Calculated properties

Formula; Symmetry; Functional; Result
TiTaNb2; P4/mmm; r²SCAN; "closest Ta–Nb contact distance 2.84 Å; closest Ti–Nb contact distance 2.87 Å"
tin dithiocyanate; P-1; r²SCAN+rVV10; "closest C–N contact distance 1.17 Å; closest C–S contact distance 1.62 Å; closest Sn–N contact distance 2.18 Å"